{"compound": "orthorhombic Fe₇Co₅Pt₂", "space_group": "No. 65", "method": "optB88-vdW", "net magnetic moment μ [μB/atom]": 2.05}
{"compound": "(001) monoclinic NiCr₂Te₄ surface", "space_group": "No. 12", "system": "11.9 Å film", "method": "WC", "net magnetic moment μ [μB/atom]": 0.88}
{"compound": "monoclinic NiPS₃", "space_group": "No. 12", "method": "DFT (LDA)", "remark": "not the ground state", "net magnetic moment μ [μB/atom]": 0.00}
{"compound": "(001) orthorhombic Fe₂CoNi surface", "space_group": "No. 63", "system": "6.1 Å film", "method": "DFT-PBEsol", "net magnetic moment μ [μB/atom]": 2.01}
{"compound": "(100) tetragonal CaMnSn surface", "space_group": "No. 129", "system": "8.9 Å film", "method": "DFT-PBEsol", "remark": "not the ground state", "net magnetic moment μ [μB/atom]": 1.15}
{"compound": "trigonal ReW₃S₆Se₂", "space_group": "No. 156", "method": "DFT-PBE", "net magnetic moment μ [μB/atom]": 0.00}
{"compound": "rhombohedral Zn₃NiTiSiO₈", "space_group": "No. 160", "method": "DFT-PBEsol", "net magnetic moment μ [μB/atom]": 0.14}
{"compound": "orthorhombic IrNi₂Au", "space_group": "No. 47", "method": "DFT (LDA)", "net magnetic moment μ [μB/atom]": 0.00}
{"compound": "tetragonal Mn₄Fe₈Co₃Ni", "space_group": "No. 107", "method": "DFT (r2SCAN)", "net magnetic moment μ [μB/atom]": 2.60}
{"compound": "(111) L12 MnNi₃ surface", "system": "6.2 Å film", "method": "DFT-PBE", "net magnetic moment μ [μB/atom]": 1.38}
{"compound": "FeB4", "space_group": "Pnnm", "system": "(010) surface, 7.9 Å film", "method": "DFT-PBEsol", "net magnetic moment μ [μB/atom]": 0.05}
{"compound": "Ti2GaSi", "system": "(010) film, about 10 Å thick (on the ordered crystal's own axes), with Cd for the outermost Ga", "method": "MS2", "net magnetic moment μ [μB/atom]": 0.31}
{"compound": "(110) B2 FeCo surface", "space_group": "No. 221", "system": "9.9 Å film", "method": "vdW-DF-cx", "net magnetic moment μ [μB/atom]": 2.21}
{"compound": "corundum V2O3", "space_group": "R-3c", "system": "(0001) surface, 9.5 Å film", "method": "RPBE", "net magnetic moment μ [μB/atom]": 0.61}
{"compound": "(100) orthorhombic Co₂Pd surface", "space_group": "No. 71", "system": "6.5 Å film", "method": "vdW-DF", "net magnetic moment μ [μB/atom]": 1.34}
{"compound": "(101̄0) rhombohedral NiPt surface", "space_group": "No. 166", "system": "4.6 Å film", "method": "DFT (LDA)", "net magnetic moment μ [μB/atom]": 0.49}
{"compound": "NiFe", "system": "(110) film, about 9 Å thick ({100} on the underlying cubic axes), with Ru for the outermost Fe", "method": "optB86b-vdW", "net magnetic moment μ [μB/atom]": 1.43}
{"compound": "(001) monoclinic Pt₂Ni₃ surface", "space_group": "No. 12", "system": "8.3 Å film", "method": "DFT-PBEsol", "net magnetic moment μ [μB/atom]": 0.58}
{"compound": "NiSi₂", "system": "(111)-oriented film, about 9 Å thick, with V for the outermost Si", "method": "DFT-PBEsol", "net magnetic moment μ [μB/atom]": 0.29}
{"compound": "Cr2Cl3Br3", "space_group": "R3", "method": "rev-vdW-DF2", "net magnetic moment μ [μB/atom]": 0.75}
{"compound": "LaCo3NiZn", "space_group": "P-6m2", "method": "SCAN", "net magnetic moment μ [μB/atom]": 0.67}
{"compound": "monoclinic HfVS₄", "space_group": "No. 13", "system": "two-dimensional structure, 2 layers", "method": "r²SCAN+rVV10", "net magnetic moment μ [μB/atom]": 0.17}
{"compound": "cubic Li₃GdAg₄", "space_group": "No. 229", "method": "DFT-PBEsol", "net magnetic moment μ [μB/atom]": 0.91}
{"compound": "(0001) hexagonal Mn₃Sn surface", "space_group": "No. 194", "system": "6.5 Å film", "method": "DFT-PBE", "net magnetic moment μ [μB/atom]": 2.49}
{"compound": "CdMnS2", "space_group": "Pmn21", "method": "DFT-PBE", "net magnetic moment μ [μB/atom]": 1.25}
{"compound": "VCr₂SeSTe₄", "system": "two-dimensional structure", "method": "DFT (r2SCAN)", "remark": "not the ground state", "net magnetic moment μ [μB/atom]": 0.69}
{"compound": "(110) tetragonal ZrTi₃VN₅ surface", "space_group": "No. 107", "system": "4.3 Å film", "method": "DFT-PBE", "net magnetic moment μ [μB/atom]": 0.06}
{"compound": "(010) orthorhombic Co₂Ge surface", "space_group": "No. 62", "system": "3.8 Å film", "method": "DFT-PBEsol", "net magnetic moment μ [μB/atom]": 0.90}
{"compound": "(101̄0) trigonal MnNiTe₂ surface", "space_group": "No. 164", "system": "14.1 Å film", "method": "DFT-PBE", "net magnetic moment μ [μB/atom]": 0.85}
{"compound": "(112̄0) trigonal GdY₂N₃ surface", "space_group": "No. 164", "system": "5.2 Å film", "method": "DFT-PBEsol", "net magnetic moment μ [μB/atom]": 1.17}
{"compound": "rhombohedral MnBi₂P₂I₂", "space_group": "No. 166", "system": "two-dimensional structure, 2 layers", "method": "rev-vdW-DF2", "net magnetic moment μ [μB/atom]": 0.71}
{"compound": "monoclinic CdNiCl₄", "space_group": "No. 12", "system": "two-dimensional structure, 1 layer", "method": "r²SCAN+rVV10", "net magnetic moment μ [μB/atom]": 0.33}